Task: estimate the r2SCAN result for Ge6O27Pr10 (P1, No. 1).
Answer: energy of formation -2.98 eV per atom

Task: estimate the r2SCAN result for O12TiV4 (P2_13, No. 198).
Answer: energy of formation -2.60 eV per atom

Q: What does r2SCAN0 give for Al5AuEr6O18 (P2_1, No. 4)?
A: The energy of formation is -3.39 eV per atom.

Q: What does r2SCAN+rVV10 give for Li3O3Sc (P1, No. 1)?
A: The energy of formation is -2.71 eV per atom.

Task: estimate the r2SCAN result for Ni2Pd13 (P-1, No. 2).
Answer: energy of formation 0.00 eV per atom

Task: estimate the r2SCAN result for Co16ScSi15 (R3, No. 146).
Answer: energy of formation -0.45 eV per atom

Task: estimate the r2SCAN result for LiPd2Zr2 (I4/mmm, No. 139).
Answer: energy of formation -0.55 eV per atom

Task: estimate the r2SCAN result for S8Sc4SrY3 (P2/m, No. 10).
Answer: energy of formation -2.17 eV per atom

Q: What does r2SCAN give for LuO4Pa (C2/m, No. 12)?
A: The energy of formation is -3.97 eV per atom.

Task: estimate the r2SCAN result for MnAu3Sn4 (P63mc).
Answer: energy of formation -0.14 eV per atom

Task: estimate the r2SCAN+rVV10 result for Cs2CuSe4Ta (P2/c, No. 13).
Answer: energy of formation -1.16 eV per atom

Task: estimate the r2SCAN result for Ca2Ge5Ir3 (C2/c, No. 15).
Answer: energy of formation -0.65 eV per atom

Q: What does r2SCAN give for Rb4Nb19O49 (Immm)?
A: The energy of formation is -2.86 eV per atom.

Task: estimate the PBEsol result for CsSc18C9 (P-31m).
Answer: energy of formation -0.40 eV per atom

Q: What does r2SCAN give for Co2Ni3Pt9 (P2/m, No. 10)?
A: The energy of formation is -0.11 eV per atom.

Task: estimate the r2SCAN result for BeB2C2 (P-421m).
Answer: energy of formation 0.06 eV per atom

Q: What does r2SCAN+rVV10 give for AuCrS2 (R-3m, No. 166)?
A: The energy of formation is -0.74 eV per atom.

Task: estimate the r2SCAN+U result for CuLiO2 (P-4m2, No. 115).
Answer: energy of formation -1.21 eV per atom

Q: What does r2SCAN+U give for HgMn6O13 (P-1, No. 2)?
A: The energy of formation is -1.66 eV per atom.

Task: estimate the r2SCAN result for Co2Er4INiSi3 (P-6m2, No. 187).
Answer: energy of formation -0.82 eV per atom

Task: estimate the r2SCAN result for C14Ge2Hf21HgSb12 (R-3, No. 148).
Answer: energy of formation -0.77 eV per atom

Q: What does HSE06 give for HgNa3O7Y3 (R3, No. 146)?
A: The energy of formation is -2.48 eV per atom.

Task: estimate the r2SCAN result for CSi (P3m1, No. 156).
Answer: energy of formation -0.20 eV per atom
When CSi (cubic, beta, F-43m) is measured, the formation enthalpy is -65.3 kJ/mol (298.15 K).

Task: estimate the HSE06 result for MoN4Zn3 (I-42m, No. 121).
Answer: energy of formation -0.21 eV per atom

Task: estimate the r2SCAN+rVV10 result for HO4PbV (P-1, No. 2).
Answer: energy of formation -1.95 eV per atom

Q: What does r2SCAN give for FN16Si8W4 (P6_3mc, No. 186)?
A: The energy of formation is -1.16 eV per atom.

Task: estimate the HSE06 result for KSb3O8 (P-3m1).
Answer: energy of formation -1.36 eV per atom

Task: estimate the r2SCAN+rVV10 result for BiNaTi (I4/mmm, No. 139).
Answer: energy of formation -0.30 eV per atom

Q: What does r2SCAN give for N31Ti29 (P-1, No. 2)?
A: The energy of formation is -1.90 eV per atom.

Q: What does r2SCANh give for SrCa2MoO6 (P-1)?
A: The energy of formation is -2.88 eV per atom.

Task: estimate the r2SCAN+rVV10 result for CsNaHf2Ta32Bi4 (P4/mmm).
Answer: energy of formation -0.02 eV per atom

Q: What does r2SCAN+rVV10 give for Ga3In13Sb22 (P3m1, No. 156) (NM calculation)?
A: The energy of formation is -0.13 eV per atom.